DFT results

[r²SCAN] amorphous ternary oxide containing indium and zinc in a mole ratio of 2 to 1, O atom (bonded to 3 In and 1 Zn; 3.14 Å from the defect) at interstitial H (charge -1; as a hydroxyl; nearest metals In at 2.6 Å, Zn at 2.7 Å, In at 2.7 Å, In at 2.7 Å and Zn at 2.8 Å) (remark: not checked against measurements; a learned potential made the glass; it may ionize in a larger cell; metals trap two of the electrons, and in HSE06 such forms are almost never as stable as charge +1; without the cell's charged background, about 0.2 eV higher per unit of positive charge; with the core hole its sign may differ): ΔE_B(O 1s, initial state) with respect to the pristine-film O average = -0.20 eV, O 1s binding energy shift in the initial-state approximation, relative to the same atom without the defect = -0.03 eV
[ωB97M-V/SMD//B3LYP-D4 with 12 explicit outer waters] aqueous [MoO2(C7H5O3)(OH)(H2O)], octahedral, singlet, ligand bound by 1 carboxyl O and 1 phenolic O, protonated at carboxyl O; ligand, in any protonation state: salicylate: total outer-water charge (IAO) = 0.24 e
[r2SCAN ΔSCF on r2SCAN+rVV10 geometries] amorphous SiO2 with 4.1 OH per nm², C atom (bonded to 3 H and N; one of 2 alike) of intact adsorbed 1,3-dimethylimidazol-2-ylidene, coverage 0.69 per nm² (remark: not checked against measurements; one small patch, and a learned potential made the glass; the surface is metastable, as it has a lower form; at best metastable, as a reacted form is lower): core-level C 1s binding-energy shift (relative to C bonded to 3 H and N in gaseous IMe) = 0.48 eV, initial-state part of the C 1s shift (relative to C bonded to 3 H and N in gaseous IMe) = 1.22 eV, final-state (screening) part of the C 1s shift (relative to C bonded to 3 H and N in gaseous IMe) = -0.74 eV
[rev-vdW-DF2] atomic iodine adsorbed as a layer on Si/Ti-terminated Ti₅Si₃(0001), supercell area of 1.44 nm² (remark: the program warned about an electronic state): work function at a coverage of 5.6 per nm² = 5.28 eV, average QTAIM (Bader) charge per adsorbate at 5.6 nm⁻² = -0.44 e, work function at a coverage of 6.9 per nm² = 5.25 eV, average QTAIM (Bader) charge per adsorbate at 6.9 nm⁻² = -0.39 e
[B3LYP-D4/C-PCM with no outer waters] aqueous [Cu(CHN4)(H2O)2], T-shaped, singlet, ligand bound by 1 ring N; ligand, in any protonation state: tetrazolate (remark: a structure keeps a stray imaginary mode): bond distance from Cu to the endocyclic N atom of the ligand = 1.898 angstrom, shortest Cu–O(aqua) bond length = 1.943 angstrom, longest Cu–O(H2O) bond = 2.545 angstrom
[PBEsol ΔSCF on r2SCAN+rVV10 geometries] (0001)-oriented α-Al₂O₃ with its surface hydroxylated to 15.3 bridging OH per nm², Si atom (in Cl5Si2; bonded to 3 Cl and Si) of the adsorbed product of the step O-H* + Si2Cl6 → O-Si(SiCl3)Cl2* + HCl (SiCl3 = trichlorosilyl), surface concentration Γ = 0.73 nm⁻² (remark: its lab check passed, but had no case like this; the product may have lower forms): Si 2p3/2 binding energy (referenced to the vacuum level of the adsorbate-free surface, calibrated to one measured line) = 105.87 eV
[HSE06 on r2SCAN geometries] amorphous mixed oxide of indium, gallium and zinc in the atomic proportions 1:2:1, O atom (bonded to 2 In and 1 Ga; 3.67 Å from the defect) at an O vacancy (charge +2; the missing O was bonded to 1 In and 2 Ga; nearest metals Ga at 2.1 Å, In at 2.4 Å, Ga at 2.5 Å, Ga at 3.2 Å and Ga at 3.4 Å) (remark: such values missed their lab check; a learned potential made the glass): ¹⁷O quadrupole coupling C_Q (eQV_zz/h) = 3.94 MHz
[r²SCAN] B1 MgO, Ti replacing Mg adjacent to B replacing Mg, charge +2, C1 but nearly Cs symmetry, atom: the defect's B, with 3 O and 3 Mg as neighbours: on-site IFC along the stiffest principal axis (rest of the lattice fixed) = 41.7 eV/Å², on-site force constant along the intermediate principal axis (all other atoms fixed) = 40.9 eV/Å², smallest eigenvalue of the on-site force-constant matrix with all other atoms held fixed = 17.4 eV/Å²
[a mean-field microkinetic model on RPBE//rev-vdW-DF2 (worse than guessing on published processes)] two-step (AB) thermal ALD of Ru on single-crystal Ru(0001), A = Ru(CH₂CHCHCH₂)(CO)₃, B = H₂, doses: 10 Pa for 2 s then 100 Pa for 10 s, with 5 s purges (remark: this model missed its lab check; the precursor already loosens a ligand as it lands; the model has no sink for the precursor's carbon, so any that stays limits growth; self-limited growth, with solid C favoured): net Ru GPC at 300 °C = 2.3 atoms/nm², net Ru GPC at 400 °C = 3.2 atoms/nm²
[r2SCAN+rVV10] bare NiSi(010), in the setting Pnma, whose b is the shortest axis, H2 adsorbed, 1.13 nm² cell (remark: the slab has a lower form): minimum interatomic distance between H of the adsorbed molecule and Ni of the substrate surface = 1.68 angstrom, maximum H-H bond elongation in the molecule upon adsorption = 10 %, adsorbate net charge from Bader analysis = -0.03 e
[PBE0-D3(BJ)//ωB97X-D3(BJ)] gas-phase dissociative ionization e⁻ + EtCOOH → CH3CH2CO + OH⁺ + 2 e⁻, parent molecule: propionic acid: thermodynamic threshold (T = 0 K) = 17.57 eV
[r²SCAN] rhombohedral LaAlO₃, H interstitial: QTAIM charge of the H atom with the defect in the +1 charge state = 0.55 e, QTAIM charge of the H atom with the defect in the -1 charge state = -0.43 e
[HSE06] zinc blende GaAs [F4̄3m], Ga-on-As antisite defect, charge +1, spin 3/2, about Td symmetry, nucleus: Ga with 3 As at 2.44 Å and 1 Ga at 2.56 Å, 2.56 Å from the atom with the most spin, mean of 4 alike (remark: the ground state is unsure; the isotropic part lacks core polarization): ⁶⁹Ga principal hyperfine coupling constant (smallest in magnitude) = 35.1 MHz, intermediate-magnitude principal value of the ⁶⁹Ga hyperfine tensor = 35.1 MHz, largest-magnitude principal value of the ⁶⁹Ga hyperfine tensor = 99.6 MHz
[transition-state theory on ωB97M-V//r2SCAN+rVV10] a-Si₃N₄ with 4.3 NH₂/nm² and 4.3 NH/nm², Mo(CO)6 adsorbed on a full inhibitor layer of benzotriazole (bound by benzotriazole + NH2* → C6H4N3* + NH3; 3.4 per nm²), surface cell area 1.16 nm² (remark: not checked against measurements; one patch of a glass that a learned potential made; the slab has a lower form; with estimated vibrations): activation energy for molecular desorption from the Arrhenius equation at 250 °C = 0.59 eV, common logarithm of k_des in s⁻¹ for the molecularly adsorbed species leaving intact at 150 °C = 9.4, common logarithm of k_des in s⁻¹ for the molecularly adsorbed species leaving intact at 250 °C = 10.8, common logarithm of k_des in s⁻¹ for the molecularly adsorbed species leaving intact at 350 °C = 11.7
[RPBE on rescaled PBEsol geometries] Pt [Fm3̄m], free-standing [111] nanowire (d = 0.58 nm), 12 atoms/cell (remark: its moments gain little, and may vanish with more k-points): maximum atomic magnetic moment = 0.57 μ_B, algebraically smallest magnetic moment on any atom (largest moment defined as positive) = 0.52 μ_B, Σμ_i over all atoms in the 12-atom cell = 6.57 μ_B
[transition-state theory on r2SCAN+rVV10] amorphous TiO₂ surface with an OH density of 4.1 nm⁻², reaction aniline → aniline* (which only swaps a proton with the surface), 1.46 nm² periodic slab, gas held at 10 Pa (remark: this method missed its lab check on sticking probabilities; one patch of a glass that a learned potential made; other bonds change too; the product can fall back, so it assumes a further step that takes 1 s; the saddle may be that of another motion; the step only swaps a proton, and leaves the molecule whole; with estimated vibrations): log10 of the net rate per site in s⁻¹ at 150 °C, ignoring competing reactions = -1.1, log10 of the net rate per site in s⁻¹ at 250 °C, ignoring competing reactions = -2.6, log10 of the net rate per site in s⁻¹ at 350 °C, ignoring competing reactions = -4.4, log10 of the net rate per site in s⁻¹ at 450 °C, ignoring competing reactions = -5.7
[r2SCAN + transition-state theory with r2SCAN vibrations] PtAl2 [Fm-3m], Al vacancy (remark: this method missed its lab check on diffusion in compounds): log10 of the defect diffusion coefficient in cm²/s at 300 °C = -10.8
[B2GP-PLYP-D3(BJ)//ωB97X-D3(BJ)] reaction NbF₅(C₂H₄)(g) + e⁻ → NbF₄(C₂H₄)⁺(g) + F(g) + 2e⁻ (remark: not checked against measurements): thermodynamic threshold (T = 0 K) = 12.81 eV
[ωB97M-V without VV10//ωB97X-D3(BJ)] gaseous GeI4, name: germanium tetraiodide: molecular dipole moment = 0.01 D
[CCSD(T)//ωB97X-D3(BJ)] the gas-phase dissociative ionization e⁻ + SiBr(OMe) → SiBr⁺ + OCH3 + 2 e⁻ (remark: not checked against measurements): thermodynamic threshold (T = 0 K) = 12.05 eV
[rev-vdW-DF2] Ti(CH3NCH2)(N(CH3)2)2Cp adsorbed on Si-terminated C49-TiSi2(021) (axes a < c < b): q_ads (Bader) = -0.73 e, work function change upon adsorption at one adsorbate per 1.9 nm² = -1.20 eV, highest-frequency harmonic mode of the adsorbate = 3162 cm^-1
[RPBE//rev-vdW-DF2] the reaction SiH2F2* → SiHF2* + H* on Mo(111) (remark: it probably has a faster way to split): barrier height from the adsorbed reactant to the transition state = 0.08 eV, E_a,app (from the gas-phase reactant) = -0.77 eV
[ωB97M-V/C-PCM//B3LYP-D4 with no outer waters and a literature proton hydration energy] aqueous half-reaction [Ti(OH)(H2O)5]³⁺ + e⁻ ⇌ [Ti(OH)(H2O)5]²⁺ (remark: the same calculation in ωB97M-V/SMD missed its lab check): standard redox potential (vs. SHE) = 1.96 V
[ωB97M-V/SMD//B3LYP-D4] Si–H bond-breaking reaction of Si(SiH₃)(OH)₂–H, a cluster model for Si, with F⁻(aq), 3 extra explicit H2O, [etchant] = 1 M, associative pathway (remark: this method missed its lab check): Gibbs free energy of association of the separated reactants into the reactant complex at 25 °C = 15.4 kJ/mol, Gibbs free energy change at 25 °C from the separated reactants to transition state 1 (Si-F bond-forming step) = 32.5 kJ/mol, G_rel of the 1st intermediate (adduct, T = 25 °C, referenced to separated reactants) = 25.5 kJ/mol, Gibbs free energy of TS2 (Si–H bond cleavage) relative to the separated reactants at 25 °C = 64.7 kJ/mol, Gibbs free energy of the second intermediate (bond cleaved, new group on the central atom) relative to the separated reactants at 25 °C = 60.5 kJ/mol, G(TS3, H transfer) − G(isolated reactants) at 25 °C = 68.2 kJ/mol
[r2SCAN+rVV10] atomic Cl adsorbed on Si0.5Ge0.5(100)-(2×1), with one H on each dimer atom, at an adsorbate coverage of 0.82 per square nanometre (remark: one random arrangement of the alloy; a bond of the surface opens): shortest bond from adsorbate Cl to surface Ge = 2.20 angstrom
[HISS] H_O in a-InGaZnO₄ (cooling rate 3 K/ps) (remark: a learned potential made the glass; not checked against measurements; leaves out levels buried in the valence band; some of its traps are shallow in r2SCAN, and may ionise in a larger cell): inter-site standard deviation of the occupied defect-state Kohn-Sham eigenvalue, charge -1 = 0.35 eV
[ωB97M-V//ωB97X-D3(BJ)] unimolecular decomposition of the free SiH₂Cl₂ cation to Cl + SiH₂Cl⁺ (remark: not checked against measurements): dissociation energy at 0 K = 1.30 eV
[GGA-PBEsol] MoSi2 [I4/mmm], randomly placed B atoms on Si sites, 3.2 per 100 lattice sites, or 5% of the Si sites: mass density = 6.36 g/cm^3, volume dilatation referred to a perfect lattice of as many sites (uncertain by no less than 0.5 percentage points) = -1.4 %
[B2GP-PLYP-D3(BJ)//ωB97X-D3(BJ)] gaseous Nb(OMe)2⁻, triplet, anion of: dimethoxoniobium (remark: the singlet is spin-contaminated, so the true gap is probably about twice this; spin-contaminated): electronic energy of the singlet state with respect to the triplet state = 0.20 eV
[r²SCAN] Ir [Fm3̄m], Rh solute–vacancy exchange jump into a neighboring Ir site, migration path of 2.72 Å, initial-to-final site vector (0, 0.5, 0.5) in crystal coordinates (remark: not checked against measurements): migration energy E_m = 2.19 eV
[ωB97M-V//PBE0-D3(BJ)] gas-phase reaction ZnEt2(NH2Me) → ZnEt2 + MeNH2 (remark: not checked against measurements): bond dissociation enthalpy at 298 K = 41.5 kJ/mol, reaction Gibbs free energy at 298 K and 1 bar = -7 kJ/mol, reaction Gibbs free energy at 500 K and 1 bar = -41 kJ/mol, reaction Gibbs free energy at 700 K and 1 bar = -74 kJ/mol
[ωB97M-V/SMD//B3LYP-D4 with no outer waters] aqueous [AsCl3], trigonal pyramidal, singlet: As–Cl Wiberg BO = 0.89